Within DFT (PBEsol), RbTlCa₆Nb₁₆O₃₂ (P1) is found to have a mean surface energy of the equilibrium morphology of 0.66 J m⁻², a dominant facet family's share of the equilibrium crystal shape (ECS) area of 73 %, a flatness of the minimum-surface-energy crystal shape of 5.18, an elongation of the Wulff shape of 1.01, a sphericity of the Wulff shape of 0.60 and a formation energy of a 5 nm nanoparticle of -2.571 eV per atom.
Within r2SCAN+rVV10, MnHf₃Se₇ (C2/m) is found to have a ΔEf of -1.42 eV per atom.
Within TASK, SiB₅CP₅ (P3m1) is found to have a theoretical smallest vertical gap minus fundamental gap at the TASK level of 1.93 eV.
Ta₂AlB₆ (P6/mmm) was studied in DFT (PBEsol), where its net spin moment equals 0.00 Bohr magnetons per atom.
Within r2SCAN meta-GGA, Li₂ScInO₄ (I4̄m2) is found to have a theoretical bandgap of 3.66 eV.
Within r2SCAN+rVV10, Ba₂BiAlSeS₄(100) (Pnma) is found to have a γ_surf of 0.53 J m⁻².
Within an optimally tuned hybrid (PBE-based), LiGa₅S₈ (C2) is found to have a short-range HFX fraction αSR (tuned) of 31.7 % and a spread of the Wannier function used for tuning of 1.91 Å².
PtRuP8F24 (C2) was studied in HSE06+D3, where its theoretical bandgap equals 3.08 eV.